Calculated properties

DFT (PBEsol) predicts that Ta₃Pt₄Cu (Pmmm, orthorhombic) (in the Ta₃Ru₄Cu lattice) has a mean distance to the nearest neighbour of 2.598 Å and a mean distance from the Pt site to its first shell of neighbours of 2.849 Å.
DFT (r2SCAN) gives NiO (nickel oxide) (Pm-3m, cubic) (remark: not the ground state) a density of 7.151 g/cm³, a mean distance to the nearest neighbour of 2.242 Å, a lattice constant a of 2.589 Å and a mean distance from the Ni site to its 8 nearest neighbours of 2.242 Å. Experimentally, NiO (bunsenite, Fm-3m) has a density of 6.898 g/cm³ (298 K).
LAK predicts that Hf₃SnSe₇Te (P3m1, trigonal) (biaxially strained by +2.4% in the (0001) plane, cell otherwise fixed) (remark: doubtful: the average over energy may be far from the value at the Fermi level itself, and can even change the other way) has a density of states within about 0.4 eV of the Fermi level of 0.108 states/eV per atom.
DFT (r2SCAN) gives NaLiRu₂S₆ (C2, monoclinic) a volume of 18.6 Å³/atom.
DFT (LDA) gives Ca2PdAu3In2 (P3m1) (at 1 GPa) a theoretical band gap of 0.00 eV.
r2SCAN+D3(BJ) predicts that C₁₈H₄Cl₄As₄S₄ (P-1, triclinic) (ε_[001] = +3%, uniaxial) has a longest distance from C to its first shell of neighbours of 1.397 Å and a mean transverse strain of -1.052 %.
DFT (PBEsol) gives CdHgSSe (Ima2) (+3% biaxial strain in the (001) plane) a volume of 27.1 Å³/atom.
HISS gives AlB2-type manganese diboride ([1-100], [0001] shear strain component = +2.25%) a net moment of 0.00 μB/atom. Experimentally, unstrained MnB2 (AlB2 type, P6/mmm) has a saturation moment per atom of 0.0833 μB (bulk magnetic measurements).
r2SCAN+rVV10 gives RhMnNi₂Se₈ (C2/m, monoclinic) (at 1 gigapascals) (remark: not the ground state) a net moment of 0.24 μB/atom.
WC predicts that NiMgAs (F-43m, cubic) has a density of states within about 0.2 eV of the Fermi level of 0.532 states/eV per atom and a mean Fermi velocity of 5.731 10⁵ m/s.
hybrid DFT (HSE06) gives Ba2Cu2BiSb (P-4m2) an energy of formation of -0.57 eV/atom.
hybrid DFT (HSE06) gives antiperovskite Ca3SnO (Pm-3m) (-0.75% biaxial strain in the (110) plane) a theoretical smallest direct gap of 0.388 eV, an energy relative to the unstrained cell of 1.386 meV/atom and a mean in-plane stress, positive in tension of -1.147 GPa.
rVV10 predicts that CoGa₂S₄ (cobalt thiogallate) (P-3m1, trigonal) has an elastic constant C13 of 18.30 GPa, an elastic constant C33 of 62.29 GPa, an elastic constant C44 of 11.18 GPa, a largest spin moment on one atom of 0.924 μB and a Poisson's ratio (Hill average) of 0.296.
DFT (r2SCAN) predicts that ordered GaP₀.₅As₀.₅ (P-4m2, tetragonal) has a lowest optical phonon at the zone centre (negative if imaginary) of 82.06 cm⁻¹.
WC predicts that Au6PNbS8 (P-4m2) has a theoretical band gap of 0.16 eV.
HISS+SOC predicts that HfO₂ (hafnium oxide) (Pca2₁, orthorhombic) ([010], [001] shear strain component = +2.25%) has a theoretical band gap of 6.90 eV. Experimentally, unstrained HfO2 (phase not stated) has a band gap of 5.8 eV (approximate value).
vdW-DF2 gives ordered Sn₀.₄Ge₀.₆Se (Immm, orthorhombic) ((001) plane strained biaxially by +1.5%) a volume of 28.6 Å³/atom.
vdW-DF predicts that MnZnCd₂In₃ (C2/m, monoclinic) has a net moment of 0.50 μB/atom.
hybrid DFT (HSE06) predicts that NaMg5 (P6/mmm) (remark: without LO-TO splitting) has a top optical phonon of 308 cm-1.
vdW-DF gives HfNbS2Te2 (P3m1) a density of states within about 0.2 eV of the Fermi level of 0.615 states/eV per atom.
PBEsol+DMFT predicts that MoCr₄Zn (F-43m, cubic) has a largest lasting moment of a d shell in the paramagnet of 0.090 μB, a largest instantaneous moment of a d shell of 1.952 μB and a mass enhancement of the quasiparticles of 1.231.
MACE-MPA-0+D3(BJ) (machine-learned potential) gives In5Ga3Se8 (P3m1) a bulk modulus of 31 GPa.
r2SCAN+rVV10 predicts that C4H8N10O8 (P-1) (at 4.5 GPa) has a hole mass (harmonic mean over directions) of 3.253 m_e.
DFT (PBEsol) gives SnSi₆C₃Ge₄ (Cm, monoclinic) (uniaxial ε_[100] = +1.5%, ε_⊥ = 0) a mean distance to the nearest neighbour of 2.145 Å, a shortest distance from Ge to its first shell of neighbours of 2.319 Å and a longest distance from Ge to its first shell of neighbours of 2.777 Å.